With DFT (r2SCAN), we obtain for Li4Al3Ge3O12Br sodalite a mean Bader basin volume V_Bader of Li of 3.5 Å^3, a mean Bader basin volume V_Bader of Al of 3.5 Å^3, a mean Bader basin volume V_Bader of Ge of 7.9 Å^3, a mean Bader basin volume V_Bader of O of 18.6 Å^3 and a mean Bader basin volume V_Bader of Br of 51.8 Å^3.
Calculations on Sr3Th2ZrAs6 (C2/m) with r2SCAN+rVV10 yield a mean Bader basin volume V_Bader of Sr of 19.6 Å^3, a mean Bader basin volume V_Bader of Th of 23.0 Å^3, a mean Bader basin volume V_Bader of Zr of 15.4 Å^3 and a mean Bader basin volume V_Bader of As of 35.6 Å^3.
With DFT (r2SCAN), we obtain for PtHg (P4/mmm, No. 123) a mean Bader basin volume V_Bader of Pt of 18.3 Å^3 and a mean Bader basin volume V_Bader of Hg of 16.9 Å^3.
With DFT (r2SCAN), we obtain for Pd2RuF8 (C2/m, No. 12) a mean Bader basin volume V_Bader of Pd of 14.8 Å^3, a mean Bader basin volume V_Bader of Ru of 10.5 Å^3 and a mean Bader basin volume V_Bader of F of 13.1 Å^3.